DFT results

| formula | symmetry | case | theory | remark | result |
|---|---|---|---|---|---|
| Nb solute at the CSL-matched Mo(110)‖Ru(0001) interface | - | 1 solute per 1.05 nm², 15:16 surface unit cell match, twist angle 24.7°, Ru strain 3% and 0.9% | r2SCAN | not checked against measurements; an idealized interface, with no sites tried inside the Ru | E_seg,min (from a bulk Mo substitutional site, negative if bound) -0.15 eV |
| orthorhombic disilicon dinitride oxide | Cmc2₁ | O–vacancy complex (ON–VSi), charge-state-specific ground-state geometry | DD-r²SCAN | not checked against measurements | Ω_rel for q = -1 with E_F at the valence-band maximum -9.6 Å^3; relaxation volume in charge state -1 with the Fermi level at the conduction band minimum -19.7 Å^3; formation energy shift per percent of tensile biaxial (001) strain, q = -1, at E_F = E_V 9 meV/%; rate of change of formation energy with axial tensile strain, stress applied along [100] only, charge -1, electron chemical potential at the valence band maximum -40 meV/% |